Calculated properties

unpassivated Al(111) surface, reaction TaCl5 → TaCl4* + Cl* (dissociative adsorption), 1.10 nm² supercell by r2SCAN+rVV10 -> R(Ta-Cl) in the transition-state geometry, bond broken 3.25 Å, lower bound on the magnitude of the imaginary frequency at the transition state 61 1/cm